Measurements on La0.5Sr1.5CoO4 (alloy, K2NiF4 type, I4/mmm) find a saturation moment per atom of 0.071 μB (extrapolated to 0 K, vibrating sample magnetometer).
Q: What does r²SCAN+U give for Sr3LaCo2O8 (Amm2)?
A: The maximum on-site magnetic moment is 2.84 μB, the spontaneous magnetization is 0.00 T and the energy by which FM order is favored over the best competing order is -2 meV per magnetic atom.

Q: What does r²SCAN+U+rVV10 give for Cs3MnCl5 (I4/mcm)?
A: The modulus of elasticity in shear is 9 GPa and the Young's modulus is 23 GPa.